{"formula": "interstitial H in amorphous InGaZnO4 of low density (5.53 g/cm³)", "case": "168-atom sample no. 6", "xc": "r²SCAN", "remark": "a learned potential made the glass; not checked against measurements; the RPA puts such levels lower in energy", "transition level below conduction band (+1/-1, between each charge's most stable site, counting only the hydride at -1) [eV]": -0.87, "transition level below conduction band (+1/-1, between each charge's most stable site) [eV]": -0.47}